First-principles data

crystal; space group; case; functional; remark; result
Ca2HgO3; P-3m1; -; DFT-r2SCAN; doubtful: the cell is unstable against strain in DFT; "elastic constant C11 183.8 GPa; elastic constant C12 103.2 GPa; elastic constant C13 82.49 GPa; elastic constant C33 184.9 GPa; elastic constant C44 -48.59 GPa"
Co₇AuIn₄; P6̄m2, hexagonal; -; PET-OMat-S (machine-learned potential); -; "elastic constant C11 136.3 GPa; elastic constant C12 176.8 GPa; elastic constant C13 41.43 GPa; elastic constant C33 214.6 GPa; elastic constant C44 8.56 GPa"
ScAuTe₂; R3̄m, rhombohedral; -; DFT-r2SCAN; doubtful: the cell is unstable against strain in DFT; "elastic constant C11 93.25 GPa; elastic constant C12 48.64 GPa; elastic constant C13 52.34 GPa; elastic constant C33 87.23 GPa; elastic constant C44 -42.62 GPa"
TiRhAgSn; F4̄3m, cubic; -; DFT-r2SCAN; doubtful: the cell is unstable against strain in DFT; "elastic constant C11 143.0 GPa; elastic constant C12 162.7 GPa; elastic constant C44 46.71 GPa"
LiLaNiSi; F-43m; -; DFT-HSE06; doubtful: the cell is unstable against strain in DFT; "elastic constant C11 165.3 GPa; elastic constant C12 48.12 GPa; elastic constant C44 -13.99 GPa"
Rb2I3BrF2; I4mm; on the lattice of Cs2I3BrF2; DFT-r2SCAN; -; "elastic constant C11 7.48 GPa; elastic constant C12 7.62 GPa; elastic constant C13 2.29 GPa; elastic constant C33 45.87 GPa; elastic constant C44 -1.64 GPa"
PtAg₂CuIn₂; P3m1, trigonal; -; SevenNet-0 (machine-learned potential); -; "elastic constant C11 118.5 GPa; elastic constant C12 111.2 GPa; elastic constant C13 79.73 GPa; elastic constant C33 150.4 GPa; elastic constant C44 4.63 GPa"
BaSrRhSn; R3m, rhombohedral; -; PET-OMat-S (machine-learned potential); -; "elastic constant C11 39.01 GPa; elastic constant C12 29.83 GPa; elastic constant C13 -1.29 GPa; elastic constant C33 -2.27 GPa; elastic constant C44 -1.33 GPa"
CaAu4Sb2; R-3m; -; PET-MAD-S 1.6 (machine-learned potential); -; "elastic constant C11 112.0 GPa; elastic constant C12 100.8 GPa; elastic constant C13 48.65 GPa; elastic constant C33 74.56 GPa; elastic constant C44 6.41 GPa"
Ta₇Pd₆; R3̄m, rhombohedral; constrained to the Ta₇Ni₆ lattice; EAM (force field); -; "elastic constant C11 495.2 GPa; elastic constant C12 342.2 GPa; elastic constant C13 329.5 GPa; elastic constant C33 587.8 GPa; elastic constant C44 -1.57 GPa"
Y₂PdMn₃In₄; P4̄m2, tetragonal; -; DFT-r2SCAN; doubtful: the cell is unstable against strain in DFT; "elastic constant C11 73.40 GPa; elastic constant C12 69.26 GPa; elastic constant C13 69.49 GPa; elastic constant C33 100.0 GPa; elastic constant C44 -36.42 GPa"
PbCdZnSe₃; P3m1, trigonal; -; PET-OMat-S (machine-learned potential); -; "elastic constant C11 45.75 GPa; elastic constant C12 34.55 GPa; elastic constant C13 28.03 GPa; elastic constant C33 63.82 GPa; elastic constant C44 -22.78 GPa"
LaAu₂Cu₂; I4/mmm, tetragonal; -; MACE-MPA-0 (machine-learned potential); -; "elastic constant C11 93.60 GPa; elastic constant C12 71.88 GPa; elastic constant C13 81.46 GPa; elastic constant C33 99.49 GPa; elastic constant C44 0.08 GPa"
VPtSSe₃; P3m1, trigonal; -; r2SCAN+D3(BJ); doubtful: the cell is unstable against strain in DFT; "elastic constant C11 100.9 GPa; elastic constant C12 93.52 GPa; elastic constant C13 28.61 GPa; elastic constant C33 44.71 GPa; elastic constant C44 12.00 GPa"
ordered PbSe₀.₈Te₀.₂; R3m, rhombohedral; -; SevenNet-0 (machine-learned potential); -; "elastic constant C11 37.68 GPa; elastic constant C12 36.76 GPa; elastic constant C13 1.91 GPa; elastic constant C33 -11.81 GPa; elastic constant C44 6.20 GPa"
silane (SiH₄); I4̄3m, cubic; -; r2SCAN+D3(BJ); -; "elastic constant C11 3.59 GPa; elastic constant C12 4.08 GPa; elastic constant C44 5.37 GPa"
Ti₃Ru; Pm3̄n, cubic; -; DFT (LDA); doubtful: the cell is unstable against strain in DFT; "elastic constant C11 155.5 GPa; elastic constant C12 188.9 GPa; elastic constant C44 -318.7 GPa"
TiAg₂Pt; P4/mmm, tetragonal; -; PET-OMat-S (machine-learned potential); -; "elastic constant C11 161.5 GPa; elastic constant C12 162.7 GPa; elastic constant C13 97.82 GPa; elastic constant C33 151.3 GPa; elastic constant C44 21.66 GPa"
Pb2CdHgSe4; I-42m; -; DFT-PBEsol; doubtful: the cell is unstable against strain in DFT; "elastic constant C11 44.04 GPa; elastic constant C12 38.27 GPa; elastic constant C13 39.75 GPa; elastic constant C33 53.37 GPa; elastic constant C44 -22.90 GPa"
LaNi₄Sb₂; R3̄m, rhombohedral; -; MACE-MPA-0 (machine-learned potential); -; "elastic constant C11 173.0 GPa; elastic constant C12 78.73 GPa; elastic constant C13 70.86 GPa; elastic constant C33 142.3 GPa; elastic constant C44 23.02 GPa"
Cs2LiVI6; P-3m1; -; PET-OMat-S (machine-learned potential); -; "elastic constant C11 17.55 GPa; elastic constant C12 6.32 GPa; elastic constant C13 1.04 GPa; elastic constant C33 20.10 GPa; elastic constant C44 -0.16 GPa"
TaCoAgAl; F4̄3m, cubic; -; MACE-MPA-0 (machine-learned potential); -; "elastic constant C11 170.5 GPa; elastic constant C12 182.9 GPa; elastic constant C44 41.92 GPa"
Ta₈Si; I4/mmm, tetragonal; -; DFT-r2SCAN; doubtful: the cell is unstable against strain in DFT; "elastic constant C11 215.0 GPa; elastic constant C12 236.9 GPa; elastic constant C13 164.1 GPa; elastic constant C33 278.2 GPa; elastic constant C44 93.90 GPa"
Na₂InScSe₄; I4̄, tetragonal; -; PET-OMAD-S+D3(BJ) (machine-learned potential); doubtful: it relaxed to a cell whose proportions differ from the given one's by over 8%; "elastic constant C11 72.11 GPa; elastic constant C12 32.20 GPa; elastic constant C13 21.52 GPa; elastic constant C33 20.01 GPa; elastic constant C44 7.07 GPa"